Formula  Symmetry  Method  Heat of formation [eV per atom]
SnCu2Cs2S4  Fddd, no. 70  r²SCAN+rVV10  -0.80
Zn5GeF12  C2/m, no. 12  HSE06  -2.39
Tb19As7Se18  Cm, no. 8  r²SCAN+rVV10  -2.06
VMg10O12  C2, no. 5  r²SCAN+U  -2.94
BaYGaTaN3  P21/m  PBEsol  -1.24
Ni6ScO8  Fm-3m  r²SCAN  -1.51
Sr2InTaO6  P21/c  HSE06  -2.77
BiW5Ta11  P4/nmm, no. 129  r²SCAN+rVV10  -0.04